Computed values

* isolated Mg⁰–Pb⁰ atom pair, lowest electronic state found, the interaction energy over the bare nuclei's repulsion: scalar-relativistic r2SCAN (remark: not checked against measurements; lacks spin-orbit coupling, which matters here) screening function at an interatomic distance of 1 Å 0.00917, screening function at an interatomic distance of 1.1 Å 0.00654, screening function at an interatomic distance of 1.2 Å 0.00472, screening function at an interatomic distance of 1.3 Å 0.00345, screening function at an interatomic distance of 1.4 Å 0.00254, screening function at an interatomic distance of 1.5 Å 0.00187
* isolated S⁰–Tc⁰ atom pair, lowest electronic state found, the interaction energy over the bare nuclei's repulsion: scalar-relativistic r2SCAN (remark: not checked against measurements) screening function at an interatomic distance of 0.25 Å 0.189, screening function at an interatomic distance of 0.3 Å 0.149, screening function at an interatomic distance of 0.35 Å 0.121, screening function at an interatomic distance of 0.4 Å 0.0982, screening function at an interatomic distance of 0.45 Å 0.0786, screening function at an interatomic distance of 0.5 Å 0.0639
* isolated Br⁰–Sr⁰ atom pair, lowest electronic state found, the interaction energy over the bare nuclei's repulsion: scalar-relativistic r2SCAN (remark: not checked against measurements) screening function at an interatomic distance of 2.2 Å -0.000247, screening function at an interatomic distance of 2.4 Å -0.000448
* isolated Sb⁰–Ba⁰ atom pair, lowest electronic state found, the interaction energy over the bare nuclei's repulsion: scalar-relativistic r2SCAN (remark: not checked against measurements) screening function at an interatomic distance of 0.8 Å 0.0153, screening function at an interatomic distance of 0.9 Å 0.0110, screening function at an interatomic distance of 1 Å 0.00794, screening function at an interatomic distance of 1.1 Å 0.00583, screening function at an interatomic distance of 1.2 Å 0.00437, screening function at an interatomic distance of 1.3 Å 0.00331
* an isolated pair of neutral Mg and Tl atoms, lowest electronic state found, the interaction energy over the bare nuclei's repulsion: scalar-relativistic r2SCAN (remark: not checked against measurements; lacks spin-orbit coupling, which matters here) screening function at an interatomic distance of 0.9 Å 0.0128, screening function at an interatomic distance of 1 Å 0.00912, screening function at an interatomic distance of 1.1 Å 0.00648, screening function at an interatomic distance of 1.2 Å 0.00464, screening function at an interatomic distance of 1.3 Å 0.00336, screening function at an interatomic distance of 1.4 Å 0.00247
* an isolated pair of neutral Ca and Sb atoms, lowest electronic state found, the interaction energy over the bare nuclei's repulsion: scalar-relativistic r2SCAN (remark: not checked against measurements) screening function at an interatomic distance of 2 Å 0.000421, screening function at an interatomic distance of 2.2 Å 0.000106, screening function at an interatomic distance of 2.4 Å -8.73e-05, screening function at an interatomic distance of 2.6 Å -0.000215
* isolated Be⁰–Rb⁰ atom pair, lowest electronic state found, the interaction energy over the bare nuclei's repulsion: scalar-relativistic r2SCAN (remark: not checked against measurements) screening function at an interatomic distance of 0.8 Å 0.0354, screening function at an interatomic distance of 0.9 Å 0.0272, screening function at an interatomic distance of 1 Å 0.0206, screening function at an interatomic distance of 1.1 Å 0.0155, screening function at an interatomic distance of 1.2 Å 0.0117, screening function at an interatomic distance of 1.3 Å 0.00883
* an isolated pair of neutral C and Mn atoms, lowest electronic state found, the interaction energy over the bare nuclei's repulsion: scalar-relativistic r2SCAN (remark: not checked against measurements) screening function at an interatomic distance of 0.35 Å 0.143, screening function at an interatomic distance of 0.4 Å 0.117, screening function at an interatomic distance of 0.45 Å 0.0967, screening function at an interatomic distance of 0.5 Å 0.0789, screening function at an interatomic distance of 0.6 Å 0.0507, screening function at an interatomic distance of 0.7 Å 0.0319
* isolated Zr⁰–Tl⁰ atom pair, lowest electronic state found, the interaction energy over the bare nuclei's repulsion: scalar-relativistic r2SCAN (remark: not checked against measurements) screening function at an interatomic distance of 0.35 Å 0.0816, screening function at an interatomic distance of 0.4 Å 0.0643, screening function at an interatomic distance of 0.45 Å 0.0506, screening function at an interatomic distance of 0.5 Å 0.0401, screening function at an interatomic distance of 0.6 Å 0.0264, screening function at an interatomic distance of 0.7 Å 0.0181
* isolated Ag⁰–Pb⁰ atom pair, lowest electronic state found, the interaction energy over the bare nuclei's repulsion: scalar-relativistic r2SCAN (remark: not checked against measurements; lacks spin-orbit coupling, which matters here) screening function at an interatomic distance of 2 Å 8.59e-05, screening function at an interatomic distance of 2.2 Å -1.34e-05, screening function at an interatomic distance of 2.4 Å -6.05e-05
* isolated K⁰–Cu⁰ atom pair, lowest electronic state found, the interaction energy over the bare nuclei's repulsion: scalar-relativistic r2SCAN (remark: not checked against measurements) screening function at an interatomic distance of 0.2 Å 0.260, screening function at an interatomic distance of 0.25 Å 0.200, screening function at an interatomic distance of 0.3 Å 0.154, screening function at an interatomic distance of 0.35 Å 0.121, screening function at an interatomic distance of 0.4 Å 0.0977, screening function at an interatomic distance of 0.45 Å 0.0804
* isolated neutral Zr–Zr atom pair, lowest electronic state found, the interaction energy over the bare nuclei's repulsion: scalar-relativistic r2SCAN (remark: not checked against measurements; the basis may hold a barely bound electron too tightly) screening function at an interatomic distance of 0.35 Å 0.100
* an isolated pair of neutral Kr and Nb atoms, lowest electronic state found, the interaction energy over the bare nuclei's repulsion: scalar-relativistic r2SCAN (remark: not checked against measurements) screening function at an interatomic distance of 2.2 Å 0.000151, screening function at an interatomic distance of 2.4 Å 5.3e-05, screening function at an interatomic distance of 2.6 Å 1.01e-05, screening function at an interatomic distance of 2.8 Å -6.06e-06
* isolated H⁰–In⁰ atom pair, lowest electronic state found, the interaction energy over the bare nuclei's repulsion: scalar-relativistic r2SCAN (remark: not checked against measurements) screening function at an interatomic distance of 1.2 Å 0.00298, screening function at an interatomic distance of 1.3 Å -5.62e-05, screening function at an interatomic distance of 1.4 Å -0.00236
* isolated As⁰–Br⁰ atom pair, lowest electronic state found, the interaction energy over the bare nuclei's repulsion: scalar-relativistic r2SCAN (remark: not checked against measurements) screening function at an interatomic distance of 2 Å -0.000241, screening function at an interatomic distance of 2.2 Å -0.000379
* isolated Co⁰–Y⁰ atom pair, lowest electronic state found, the interaction energy over the bare nuclei's repulsion: scalar-relativistic r2SCAN (remark: not checked against measurements) screening function at an interatomic distance of 0.6 Å 0.0376, screening function at an interatomic distance of 0.7 Å 0.0245, screening function at an interatomic distance of 0.8 Å 0.0155
* isolated V⁰–Ge⁰ atom pair, lowest electronic state found, the interaction energy over the bare nuclei's repulsion: scalar-relativistic r2SCAN (remark: not checked against measurements) screening function at an interatomic distance of 0.6 Å 0.0378, screening function at an interatomic distance of 0.7 Å 0.0262, screening function at an interatomic distance of 0.8 Å 0.0188
* isolated Ne⁰–Ge⁰ atom pair, lowest electronic state found, the interaction energy over the bare nuclei's repulsion: scalar-relativistic r2SCAN (remark: not checked against measurements) screening function at an interatomic distance of 1.6 Å 0.00111, screening function at an interatomic distance of 1.8 Å 0.000553, screening function at an interatomic distance of 2 Å 0.000267, screening function at an interatomic distance of 2.2 Å 0.000119, screening function at an interatomic distance of 2.4 Å 4.46e-05, screening function at an interatomic distance of 2.6 Å 9.2e-06
* isolated Kr⁰–Re⁰ atom pair, lowest electronic state found, the interaction energy over the bare nuclei's repulsion: scalar-relativistic r2SCAN (remark: not checked against measurements) screening function at an interatomic distance of 0.35 Å 0.0827, screening function at an interatomic distance of 0.4 Å 0.0648, screening function at an interatomic distance of 0.45 Å 0.0515, screening function at an interatomic distance of 0.5 Å 0.0409, screening function at an interatomic distance of 0.6 Å 0.0257, screening function at an interatomic distance of 0.7 Å 0.0170
* isolated H⁰–Au⁰ atom pair, lowest electronic state found, the interaction energy over the bare nuclei's repulsion: scalar-relativistic r2SCAN (remark: not checked against measurements) screening function at an interatomic distance of 0.7 Å 0.0239, screening function at an interatomic distance of 0.8 Å 0.0147, screening function at an interatomic distance of 0.9 Å 0.00826, screening function at an interatomic distance of 1 Å 0.00377, screening function at an interatomic distance of 1.1 Å 0.000629, screening function at an interatomic distance of 1.2 Å -0.00153
* isolated S⁰–Cl⁰ atom pair, lowest electronic state found, the interaction energy over the bare nuclei's repulsion: scalar-relativistic r2SCAN (remark: not checked against measurements) screening function at an interatomic distance of 0.45 Å 0.104, screening function at an interatomic distance of 0.5 Å 0.0861, screening function at an interatomic distance of 0.6 Å 0.0617, screening function at an interatomic distance of 0.7 Å 0.0466, screening function at an interatomic distance of 0.8 Å 0.0358, screening function at an interatomic distance of 0.9 Å 0.0269
* isolated Au⁰–Bi⁰ atom pair, lowest electronic state found, the interaction energy over the bare nuclei's repulsion: scalar-relativistic r2SCAN (remark: not checked against measurements) screening function at an interatomic distance of 1 Å 0.00435, screening function at an interatomic distance of 1.1 Å 0.00308
* isolated Re⁰–Bi⁰ atom pair, lowest electronic state found, the interaction energy over the bare nuclei's repulsion: scalar-relativistic r2SCAN (remark: not checked against measurements) screening function at an interatomic distance of 0.45 Å 0.0409, screening function at an interatomic distance of 0.5 Å 0.0315, screening function at an interatomic distance of 0.6 Å 0.0197, screening function at an interatomic distance of 0.7 Å 0.0128, screening function at an interatomic distance of 0.8 Å 0.00860, screening function at an interatomic distance of 0.9 Å 0.00588
* isolated La⁰–Au⁰ atom pair, lowest electronic state found, the interaction energy over the bare nuclei's repulsion: scalar-relativistic r2SCAN (remark: not checked against measurements) screening function at an interatomic distance of 0.9 Å 0.00768, screening function at an interatomic distance of 1 Å 0.00528, screening function at an interatomic distance of 1.1 Å 0.00361